Relaxed structures from a DFT study of these cases:
- W on Ga's site with added H near the interface of amorphous HfO2 on amorphous InGaZnO4
- W on Ga's site near the interface of amorphous HfO2 on amorphous InGaZnO4

They can include metastable forms and reference structures, such as a clean host or a free molecule. Learned potentials proposed many of the starting structures, and made any amorphous part.

A periodic cell (Ga19HHf40In20O160WZn20, charge +2), relaxed in r2SCAN:
261
Lattice="11 0 0 0 11 0 0 0 26.3517" pbc="T T T"
O 7.865 1.043 0.054
O 6.047 8.403 0.092
In 1.713 9.322 0.234
O 4.374 5.709 0.429
O 5.172 0.09 0.456
Ga 0.867 4.344 0.714
O 3.431 8.276 0.659
In 9.526 2.166 0.888
O 10.372 5.602 0.888
Zn 5.219 2.025 0.985
O 0.206 7.968 1.119
O 7.624 9.774 1.526
Zn 6.989 7.528 1.583
O 7.184 5.447 1.679
In 4.83 9.576 1.816
O 0.739 10.301 1.85
In 1.879 1.052 1.905
In 9.693 9.566 1.864
O 0.748 2.849 1.98
O 1.841 5.37 1.983
Zn 7.258 0.594 2.062
O 3.653 2.17 2.196
Ga 8.993 5.522 2.246
In 3.628 6.612 2.184
O 8.786 7.466 2.319
O 6.602 2.423 2.352
Ga 0.65 6.775 2.475
O 9.249 0.865 2.638
O 9.217 3.669 2.643
Zn 6.168 4.22 2.829
O 5.354 7.752 2.761
O 3.195 10.464 2.825
Zn 2.943 3.792 2.891
O 1.99 7.827 3.134
O 5.841 10.857 3.394
O 4.516 4.901 3.46
O 10.462 5.937 3.646
Ga 1.618 9.619 3.569
Zn 4.236 0.954 3.705
Zn 8.121 2.454 3.811
In 0.097 3.846 3.784
O 10.326 9.302 3.933
O 1.204 0.633 4.088
O 7.687 5.974 4.532
In 9.129 7.611 4.532
In 10.182 0.38 4.592
O 1.99 4.016 4.588
In 5.805 7.136 4.696
Ga 6.814 10.366 4.848
O 3.692 6.82 4.977
O 7.271 8.637 5.011
O 6.806 3.244 5.061
O 8.156 0.68 5.191
O 10.225 2.654 5.222
O 3.733 1.752 5.39
O 2.095 9.46 5.42
In 3.658 4.796 5.54
Ga 7.293 4.795 5.892
In 2.008 0.638 6.057
Zn 5.425 2.185 6.052
Ga 3.009 8.036 6.115
O 5.943 0.116 6.319
O 5.651 5.571 6.306
O 9.915 7.527 6.494
O 10.982 10.703 6.511
O 4.746 8.507 6.744
Zn 0.384 8.78 6.827
Ga 7.736 1.055 7.014
Ga 10.66 3.116 6.953
O 8.334 4.92 7.423
O 1.851 7.49 7.435
Ga 4.802 10.199 7.444
O 1.002 1.938 7.588
O 3.267 4.465 7.576
O 0.052 4.815 7.555
Zn 5.613 6.991 7.631
O 9.203 2.203 7.734
O 6.468 2.285 7.705
Ga 9.725 6.166 7.669
O 3.07 10.762 7.724
O 8.42 10.648 7.976
Zn 1.761 5.649 8.065
In 10.373 0.396 8.389
O 7.256 7.275 8.623
In 7.867 3.458 8.928
Zn 2.165 2.26 9.031
O 0.503 9.529 9.025
O 5.676 10.45 9.04
In 7.438 9.242 9.077
Ga 4.245 4.492 9.206
O 4.642 6.391 9.189
Ga 2.313 9.957 9.246
Zn 5.555 1.408 9.411
O 10.168 6.836 9.404
O 4.004 2.645 9.55
O 3.666 8.879 9.882
O 6.132 4.422 10.023
O 2.517 5.383 10.093
O 2.22 0.429 10.322
O 10.062 1.074 10.314
O 7.218 1.952 10.273
Ga 3.4 7.077 10.448
Ga 10.639 8.528 10.396
In 6.442 6.501 10.462
O 9.04 4.039 10.632
O 8.947 9.457 10.571
O 1.442 2.779 10.827
Ga 9.729 5.742 10.82
O 6.389 8.706 11.018
Ga 4.865 9.85 11.032
In 8.326 0.564 11.272
Zn 0.639 0.995 11.339
O 1.887 7.797 11.32
O 5.133 0.653 11.364
In 3.432 1.787 11.577
Ga 1.756 4.401 11.585
O 8.245 6.499 11.645
Zn 6.719 3.259 11.698
O 0.108 5.262 11.935
O 4.674 6.657 11.873
O 3.506 3.853 12.18
In 8.134 8.539 12.36
In 9.73 3.202 12.467
O 4.155 9.367 12.704
O 0.701 10.132 12.707
O 7.881 2.084 12.891
Ga 4.532 5.137 12.879
W 1.03 8.186 12.851
O 10.772 1.542 13.096
O 8.252 10.513 13.067
H 1.469 10.69 13.059
O 6.242 4.464 13.163
O 2.579 0.876 13.302
Zn 5.337 8.054 13.393
O 1.994 6.557 13.509
O 10.547 7.395 13.517
O 1.204 3.784 13.566
Zn 7.772 5.809 13.731
O 7.103 7.609 13.845
Zn 10.108 10.842 13.906
O 9.387 4.591 13.979
Hf 0.303 5.482 14.23
Zn 3.553 10.277 14.228
Hf 1.432 2.029 14.514
O 1.811 8.768 14.581
Hf 7.348 1.012 14.665
O 4.289 5.519 14.702
O 5.599 2.258 15.102
Hf 2.985 7.072 15.324
O 4.608 8.262 15.255
O 0.559 0.262 15.437
Hf 5.686 4.236 15.43
O 8.857 10.925 15.464
O 8.352 2.405 15.733
O 7.348 5.234 15.671
O 5.967 10.807 15.652
O 2.85 2.593 15.84
O 0.038 2.792 15.872
O 1.679 5.528 15.898
O 10.221 5.975 15.915
O 3.233 10.74 16.036
Hf 9.143 4.272 16.244
Hf 4.478 1.249 16.559
Hf 9.946 1.176 16.597
Hf 1.232 9.755 16.746
Hf 5.802 9.016 16.754
O 7.473 8.033 16.929
O 2.321 7.864 17.084
O 10.753 8.249 17.123
O 5.371 4.295 17.343
Hf 1.758 3.384 17.486
Hf 0.562 6.406 17.491
O 10.854 4.314 17.663
O 5.016 7.389 17.831
O 10.49 10.62 17.797
O 5.835 1.471 18.015
O 8.266 4.627 17.982
Hf 8.998 8.749 18.148
Hf 6.721 6.115 18.168
O 9.29 1.977 18.313
O 3.451 2.294 18.256
O 2.203 10.272 18.339
O 5.07 9.924 18.461
O 7.937 10.408 18.537
O 1.005 1.986 18.622
O 2.087 5.158 18.572
Hf 3.513 8.501 19.022
Hf 5.201 3.216 19.166
O 8.094 7.191 19.213
Hf 9.818 3.758 19.337
O 10.557 6.135 19.315
Hf 6.299 0.254 19.75
Hf 9.661 0.396 19.661
Hf 2.533 0.85 19.692
O 5.812 5.304 19.702
O 1.631 7.774 19.658
O 9.961 9.016 19.947
O 6.824 2.492 20.158
O 4.539 1.271 20.35
Hf 1.365 5.775 20.404
O 8.61 4.759 20.545
O 0.52 0.176 20.605
O 4.246 7.592 20.63
O 2.993 9.927 20.586
O 0.403 4.039 20.724
O 9.691 2.182 20.77
O 4.15 3.828 20.791
O 8.088 0.173 20.914
Hf 9.233 6.659 20.941
Hf 0.767 9.131 21.046
O 2.254 2.009 21.371
O 5.969 9.919 21.413
Hf 4.657 5.72 21.604
O 0.142 7.031 21.74
Hf 7.503 3.526 21.751
Hf 0.37 2.231 21.893
O 7.896 7.826 21.851
O 2.535 5.945 21.995
Hf 4.107 2.333 22.328
O 6.502 5.2 22.281
Hf 4.168 9.227 22.252
Hf 7.887 9.776 22.391
O 10.069 9.558 22.547
O 2.069 8.693 22.582
O 4.016 0.221 22.825
O 6.136 2.41 22.87
O 8.95 5.647 22.861
O 5.075 7.384 23.072
O 4.136 4.29 23.209
O 8.684 2.902 23.267
O 0.604 0.81 23.447
O 0.391 3.398 23.522
Hf 1.516 6.978 23.475
Hf 7.237 6.723 23.561
O 8.505 0.107 24.002
O 7.242 8.758 24.102
O 3.246 2.112 24.285
Hf 9.679 4.414 24.358
Hf 10.384 10.416 24.373
O 3.947 9.262 24.492
O 6.108 0.297 24.554
Hf 7.282 1.994 24.594
O 0.078 6.02 24.598
O 2.938 6.344 24.702
Hf 4.11 0.236 24.863
O 5.877 5.836 24.873
O 0.604 8.62 24.875
Hf 1.193 2.058 25.008
Hf 3.997 4.347 25.181
O 8.47 6.336 25.265
Hf 4.571 7.421 25.313
O 8.234 3.595 25.632
O 5.561 3.052 25.711
Hf 7.261 10.02 25.782
O 10.777 0.8 25.911
O 10.737 3.341 25.922
Hf 10.141 7.269 25.873
O 9.29 9.243 25.895
O 2.254 3.685 26.007
O 2.367 0.387 26.107
Zn 6.875 4.862 26.226

A periodic cell (Ga19HHf40In20O160WZn20, charge +2), relaxed in r2SCAN:
261
Lattice="11 0 0 0 11 0 0 0 26.3517" pbc="T T T"
O 7.866 1.044 0.054
O 6.043 8.405 0.095
In 1.71 9.323 0.233
O 4.368 5.71 0.432
O 5.172 0.09 0.46
Ga 0.861 4.346 0.714
O 3.426 8.276 0.663
In 9.524 2.166 0.888
O 10.37 5.604 0.889
Zn 5.212 2.026 0.984
O 0.202 7.97 1.121
O 7.621 9.776 1.529
Zn 6.981 7.522 1.58
O 7.178 5.446 1.677
In 4.825 9.576 1.817
In 1.873 1.051 1.904
In 9.688 9.567 1.862
O 0.733 10.302 1.85
O 0.744 2.849 1.981
O 1.835 5.37 1.986
Zn 7.25 0.594 2.058
O 3.648 2.167 2.196
Ga 8.987 5.523 2.243
In 3.621 6.611 2.187
O 6.6 2.424 2.344
O 8.779 7.466 2.317
Ga 0.643 6.774 2.475
O 9.24 0.873 2.646
O 9.214 3.671 2.641
Zn 6.163 4.218 2.828
O 5.348 7.751 2.763
O 3.189 10.461 2.829
Zn 2.932 3.79 2.884
O 1.982 7.826 3.136
O 5.837 10.859 3.396
O 4.509 4.894 3.456
O 10.455 5.937 3.647
Ga 1.609 9.618 3.569
Zn 4.229 0.953 3.705
Zn 8.118 2.448 3.8
In 0.089 3.846 3.784
O 10.319 9.304 3.932
O 1.2 0.629 4.09
O 7.678 5.976 4.524
In 9.12 7.612 4.524
In 10.178 0.38 4.598
O 1.983 4.006 4.587
In 5.795 7.138 4.698
Ga 6.809 10.366 4.848
O 6.8 3.238 5.046
O 3.681 6.809 4.973
O 7.265 8.636 5.016
O 8.153 0.674 5.2
O 10.223 2.647 5.221
O 3.73 1.751 5.391
O 2.073 9.449 5.425
In 3.656 4.781 5.531
Ga 7.285 4.789 5.875
Zn 5.429 2.172 6.046
In 2.001 0.638 6.057
Ga 2.994 8.023 6.109
O 5.939 0.109 6.321
O 5.644 5.562 6.298
O 9.913 7.529 6.483
O 10.97 10.716 6.524
O 4.736 8.493 6.735
Zn 0.376 8.789 6.822
Ga 10.668 3.103 6.949
Ga 7.75 1.05 7.02
O 8.329 4.914 7.403
O 1.85 7.489 7.446
Ga 4.791 10.186 7.433
O 0.05 4.809 7.527
O 1.01 1.934 7.594
O 3.269 4.469 7.569
Ga 9.722 6.154 7.639
Zn 5.599 6.975 7.626
O 6.479 2.284 7.696
O 3.061 10.754 7.717
O 9.217 2.198 7.751
Zn 1.75 5.635 8.047
O 8.427 10.656 8.004
In 10.383 0.404 8.425
O 7.236 7.26 8.618
In 7.872 3.467 8.915
O 0.492 9.515 9.014
O 5.672 10.43 9.024
Zn 2.15 2.194 9.066
In 7.423 9.228 9.057
Ga 4.243 4.467 9.195
O 4.642 6.359 9.193
Ga 2.304 9.938 9.232
Zn 5.584 1.389 9.395
O 10.142 6.817 9.374
O 4.011 2.624 9.523
O 3.677 8.859 9.835
O 6.138 4.415 10.031
O 2.46 5.405 10.076
O 7.255 1.94 10.247
O 2.259 0.387 10.338
O 10.144 1.029 10.388
Ga 3.363 7.078 10.379
Ga 10.594 8.494 10.354
In 6.429 6.497 10.466
O 9.06 4.038 10.615
O 8.917 9.443 10.556
O 1.444 2.722 10.849
Ga 9.736 5.744 10.817
O 6.359 8.663 11.014
Ga 4.85 9.835 11.026
O 5.174 0.633 11.331
In 8.352 0.552 11.265
O 1.922 7.92 11.356
Zn 0.722 0.868 11.473
In 3.491 1.798 11.555
Ga 1.75 4.353 11.565
O 8.247 6.495 11.64
Zn 6.754 3.24 11.68
O 0.127 5.27 11.926
O 4.542 6.66 11.902
O 3.548 3.882 12.093
In 9.75 3.177 12.43
In 8.112 8.543 12.353
O 4.149 9.386 12.71
O 0.519 10.102 12.705
H 2.78 6.567 12.755
W 0.941 8.357 12.785
O 7.903 2.081 12.874
Ga 4.598 5.098 12.872
O 10.791 1.57 13.146
O 6.287 4.451 13.144
O 8.211 10.513 13.063
O 2.698 1.031 13.309
Zn 5.335 8.104 13.426
O 2.111 6.615 13.456
O 1.27 3.828 13.556
O 10.609 7.386 13.554
Zn 7.788 5.797 13.727
O 7.09 7.588 13.826
Zn 10.117 10.85 13.924
O 9.419 4.572 13.959
Zn 3.374 10.343 14.137
Hf 0.279 5.492 14.205
Hf 1.458 2.043 14.496
Hf 7.359 1.006 14.661
O 4.302 5.532 14.684
O 1.766 8.725 14.662
O 5.608 2.267 15.102
O 4.663 8.273 15.294
Hf 5.676 4.241 15.448
Hf 3.031 7.141 15.399
O 0.595 0.287 15.46
O 8.882 10.922 15.454
O 7.359 5.208 15.644
O 8.373 2.392 15.723
O 6.004 10.826 15.69
O 1.664 5.618 15.836
O 2.859 2.61 15.861
O 0.06 2.814 15.881
O 10.203 5.962 15.901
O 3.241 10.735 16.005
Hf 9.145 4.259 16.245
Hf 4.478 1.242 16.546
Hf 9.97 1.183 16.591
Hf 1.243 9.76 16.738
Hf 5.842 9.043 16.786
O 7.497 8.025 16.93
O 2.358 7.872 17.148
O 10.768 8.246 17.122
O 5.374 4.316 17.356
Hf 1.748 3.363 17.496
Hf 0.55 6.398 17.472
O 10.852 4.323 17.668
O 5.037 7.403 17.849
O 10.487 10.617 17.794
O 5.824 1.479 18.02
O 8.264 4.632 17.978
Hf 6.723 6.125 18.192
Hf 9.014 8.751 18.151
O 9.294 1.982 18.303
O 3.445 2.293 18.271
O 2.224 10.286 18.334
O 2.08 5.167 18.549
O 5.077 9.934 18.486
O 7.927 10.399 18.528
O 0.993 1.971 18.625
Hf 3.517 8.517 19.035
Hf 5.196 3.217 19.171
O 8.096 7.202 19.226
Hf 9.811 3.762 19.337
O 10.557 6.153 19.313
Hf 9.668 0.4 19.655
Hf 2.538 0.849 19.698
O 5.812 5.31 19.719
O 1.639 7.789 19.687
Hf 6.301 0.262 19.753
O 9.965 9.028 19.952
O 6.825 2.5 20.16
O 4.542 1.277 20.362
Hf 1.365 5.787 20.392
O 8.607 4.766 20.544
O 0.521 0.182 20.61
O 4.251 7.6 20.644
O 2.994 9.937 20.599
O 0.403 4.046 20.714
O 9.692 2.186 20.764
O 4.147 3.832 20.794
O 8.094 0.172 20.907
Hf 9.235 6.663 20.947
Hf 0.767 9.138 21.059
O 2.253 2.016 21.375
O 5.971 9.929 21.425
Hf 4.654 5.725 21.61
O 0.14 7.032 21.745
Hf 7.499 3.536 21.755
Hf 0.369 2.239 21.892
O 7.897 7.83 21.858
O 2.531 5.944 21.99
Hf 4.105 2.338 22.331
O 6.499 5.206 22.29
Hf 4.17 9.231 22.261
Hf 7.886 9.78 22.391
O 2.072 8.693 22.593
O 10.071 9.559 22.554
O 4.013 0.226 22.832
O 6.136 2.414 22.873
O 8.946 5.647 22.863
O 5.075 7.389 23.083
O 4.134 4.293 23.213
O 8.687 2.904 23.262
O 0.6 0.816 23.448
O 0.391 3.404 23.522
Hf 1.515 6.975 23.472
Hf 7.235 6.728 23.568
O 8.504 0.115 24
O 7.243 8.764 24.105
O 3.245 2.118 24.291
Hf 9.678 4.417 24.357
Hf 10.382 10.42 24.375
O 3.947 9.266 24.5
O 6.106 0.301 24.558
Hf 7.287 1.993 24.59
O 0.077 6.021 24.6
O 2.936 6.343 24.703
Hf 4.108 0.24 24.867
O 5.875 5.84 24.88
O 0.6 8.623 24.878
Hf 1.191 2.062 25.008
Hf 3.991 4.348 25.183
O 8.47 6.34 25.266
Hf 4.566 7.421 25.317
O 8.232 3.595 25.628
O 5.558 3.057 25.715
Hf 7.257 10.021 25.784
O 10.777 0.803 25.915
O 10.733 3.343 25.922
Hf 10.139 7.273 25.872
O 9.287 9.249 25.897
O 2.25 3.687 26.011
O 2.365 0.389 26.11
Zn 6.865 4.85 26.227

A periodic cell (Ga19HHf40In20O160WZn20, charge +4), relaxed in HSE06:
261
Lattice="11 0 0 0 11 0 0 0 26.3517" pbc="T T T"
O 7.958 1.079 0.051
O 6.054 8.438 0.133
In 1.709 9.316 0.278
O 4.41 5.741 0.437
O 5.191 0.159 0.531
Ga 0.794 4.348 0.711
O 3.424 8.275 0.689
O 10.299 5.584 0.825
In 9.623 2.081 0.946
Zn 5.192 2.101 1.069
O 0.151 7.943 1.192
O 7.667 9.796 1.508
Zn 6.932 7.484 1.605
O 7.139 5.42 1.704
In 4.825 9.601 1.815
In 1.869 1.036 1.922
In 9.685 9.525 1.923
O 0.749 10.264 1.894
Zn 7.25 0.626 2.006
O 0.705 2.831 1.974
O 1.777 5.385 1.976
O 3.597 2.183 2.243
Ga 8.971 5.507 2.171
In 3.612 6.59 2.164
O 6.586 2.436 2.416
O 8.69 7.424 2.422
O 9.197 3.674 2.632
Ga 0.645 6.795 2.561
O 9.266 0.83 2.65
O 5.288 7.78 2.783
O 3.207 10.457 2.845
Zn 2.874 3.81 2.899
Zn 6.131 4.24 2.966
O 2.027 7.782 3.236
O 5.824 10.893 3.378
O 4.418 4.913 3.499
O 10.402 5.934 3.649
Ga 1.653 9.619 3.578
Zn 4.215 0.979 3.724
Zn 8.097 2.497 3.831
In 0.043 3.862 3.76
O 10.302 9.279 3.973
O 1.228 0.628 4.084
In 10.189 0.405 4.55
O 1.908 4.04 4.593
In 9.053 7.606 4.569
In 5.763 7.402 4.732
Ga 6.828 10.495 4.821
O 7.401 6.134 4.901
O 6.733 3.37 5.007
O 7.294 8.783 4.98
O 8.151 0.789 5.18
O 10.221 2.668 5.194
O 3.861 6.73 5.27
O 3.722 1.82 5.427
O 2.11 9.463 5.429
In 3.562 4.694 5.591
Zn 5.465 2.207 6.034
In 2.001 0.672 6.057
Ga 7.128 4.78 6.102
Ga 3.018 8.06 6.157
O 5.919 0.173 6.303
O 10.978 10.781 6.428
O 9.919 7.521 6.486
O 4.772 8.566 6.74
Zn 0.358 8.835 6.674
Ga 10.708 3.146 6.898
Ga 7.77 1.088 7.015
O 5.478 5.059 6.954
O 8.378 4.888 7.447
Ga 4.795 10.269 7.436
O 1.057 1.985 7.548
O 0.075 4.835 7.539
O 1.856 7.606 7.473
O 3.054 4.438 7.647
Ga 9.729 6.14 7.635
O 9.27 2.217 7.703
O 6.545 2.331 7.672
Zn 5.512 7.006 7.653
O 3.042 10.752 7.77
O 8.415 10.655 7.939
Zn 1.713 5.803 8.168
In 10.376 0.437 8.3
O 7.172 7.328 8.561
Zn 2.353 2.833 8.672
Ga 4.766 4.455 8.719
O 0.46 9.563 8.78
In 8.011 3.416 8.954
O 5.633 10.441 9.043
In 7.409 9.275 9.064
O 4.598 6.297 9.227
Ga 2.258 9.805 9.166
Zn 5.61 1.432 9.436
O 4.174 2.798 9.412
O 10.113 6.77 9.417
O 6.367 4.506 9.896
Ga 10.534 8.525 9.991
O 3.539 8.801 10.007
O 10.14 0.977 10.24
O 2.059 5.882 10.157
O 7.29 1.918 10.251
In 6.471 6.563 10.456
Ga 3.433 7.026 10.486
O 8.972 9.345 10.477
O 2.151 0.039 10.636
O 1.635 2.841 10.603
O 8.996 3.99 10.77
Ga 9.652 5.704 10.899
O 6.357 8.704 10.959
Ga 4.893 9.899 11.019
O 4.95 0.739 11.226
O 0.9 8.42 11.243
In 8.467 0.635 11.331
Zn 0.689 1.21 11.274
Ga 1.708 4.542 11.379
H 2.421 10.504 11.396
In 3.469 2.053 11.572
Zn 7.002 3.393 11.631
O 8.24 6.602 11.65
O 4.652 6.674 11.911
O 0.04 5.111 11.961
O 3.361 4.083 12.155
In 8.122 8.666 12.429
O 4.091 9.487 12.648
In 9.842 3.243 12.711
O 10.131 9.445 12.845
O 7.438 10.625 12.807
O 8.036 2.135 12.865
O 10.772 1.395 12.968
Ga 4.572 5.154 12.951
O 6.285 4.444 13.12
W 0.666 8.266 13.069
O 2.539 1.141 13.236
O 1.77 6.783 13.21
Zn 5.196 8.127 13.381
O 0.969 3.683 13.729
O 10.343 7.203 13.668
O 6.997 7.701 13.848
Zn 7.777 5.968 13.866
O 9.31 4.715 14.032
Zn 10.091 10.88 14.02
Zn 3.307 10.437 14.072
Hf 0.432 5.534 14.254
O 1.494 9.226 14.328
Hf 7.064 0.926 14.404
Hf 1.282 1.914 14.598
O 5.275 2.009 14.682
O 4.491 5.318 14.783
O 4.492 8.249 15.239
Hf 5.975 3.844 15.297
O 8.61 10.987 15.283
O 0.391 0.226 15.534
O 10.383 2.505 15.574
O 7.681 2.624 15.577
O 5.88 10.763 15.7
O 1.847 5.813 15.762
O 7.317 5.282 15.877
O 10.313 5.866 15.947
O 3.088 10.852 15.947
O 2.514 2.539 16.021
Hf 9.201 4.123 16.102
Hf 3.727 6.674 16.114
Hf 4.467 1.296 16.525
Hf 9.686 0.947 16.648
Hf 5.881 8.964 16.662
Hf 1.36 9.803 16.79
O 5.003 3.437 16.946
O 7.628 8.129 16.932
O 10.878 8.242 17.104
O 2.503 7.968 17.22
Hf 0.643 6.351 17.391
O 5.217 6.977 17.392
O 0.164 4.123 17.457
Hf 2.022 3.365 17.785
O 10.632 10.618 17.849
O 8.662 4.628 17.924
Hf 7.171 6.051 17.905
O 5.831 1.192 18.041
Hf 9.172 8.79 18.163
O 9.387 2.001 18.292
O 3.494 2.048 18.39
O 2.326 10.326 18.404
O 8.155 10.534 18.445
O 2.288 5.3 18.454
O 5.221 9.527 18.478
O 1.07 2.129 18.994
O 6.128 4.881 19.012
Hf 5.356 3.038 19.091
Hf 3.442 8.518 19.108
O 8.334 7.168 19.157
Hf 10.14 3.738 19.254
O 10.758 6.026 19.255
Hf 9.777 0.434 19.713
O 1.524 7.953 19.714
Hf 6.395 0.17 19.781
Hf 2.627 0.803 19.833
O 9.98 9.132 19.997
O 6.946 2.335 20.156
O 3.842 6.891 20.243
O 8.79 4.661 20.449
Hf 1.617 5.966 20.364
O 4.667 1.18 20.452
O 0.64 0.154 20.689
O 0.639 4.145 20.728
O 3.232 9.847 20.651
O 9.835 2.22 20.761
O 4.398 3.802 20.761
O 8.175 0.102 20.922
Hf 9.35 6.535 20.898
Hf 0.689 9.15 21.188
O 6.038 9.824 21.444
O 2.403 2.007 21.496
Hf 7.634 3.513 21.671
O 0.191 7.029 21.736
Hf 4.561 5.635 21.762
O 8.048 7.765 21.839
Hf 0.505 2.368 21.884
O 6.536 5.226 22.085
O 2.471 5.809 22.162
Hf 4.247 2.323 22.358
Hf 4.227 9.34 22.42
Hf 7.961 9.698 22.387
O 2.143 8.68 22.62
O 10.133 9.507 22.623
O 8.942 5.528 22.792
O 4.124 0.269 22.935
O 6.264 2.453 22.889
O 5.026 7.404 22.932
O 8.817 2.845 23.198
O 4.172 4.242 23.25
O 0.614 0.852 23.468
Hf 7.269 6.682 23.486
Hf 1.536 6.965 23.512
O 0.473 3.439 23.561
O 8.542 0.073 24.004
O 7.204 8.732 24.071
Hf 9.691 4.414 24.338
O 3.297 2.132 24.372
Hf 10.436 10.438 24.416
Hf 7.432 1.962 24.529
O 6.161 0.339 24.63
O 0.093 6.025 24.604
O 4.026 9.312 24.571
O 2.974 6.369 24.743
O 5.885 5.897 24.826
O 0.638 8.637 24.933
Hf 4.167 0.305 24.993
Hf 1.217 2.066 25.013
Hf 3.942 4.357 25.227
O 8.514 6.391 25.156
Hf 4.603 7.442 25.344
O 8.144 3.672 25.464
O 5.485 3.155 25.836
Hf 7.316 10.011 25.774
O 10.682 3.297 25.924
Hf 10.149 7.278 25.859
O 9.309 9.238 25.879
O 10.855 0.766 25.956
O 2.205 3.72 26.037
O 2.4 0.369 26.174
Zn 6.755 4.795 26.243
